Computed values

r2SCAN+rVV10 run on Rb2HoYSe4 (rubidium holmium yttrium selenide) (P2/m) finished: main component V_zz of the EFG tensor at Y = 1.34 ×10²¹ V/m², asymmetry parameter η of the Y EFG tensor = 0.09
r2SCAN shifted to the HSE06 gap run on Ag2MgP2S6 (C2/c) finished: refractive index along c* at a wavelength of 589 nm = 2.25, b-axis refractive index at 589 nm = 2.62, n_a(589 nm) = 2.63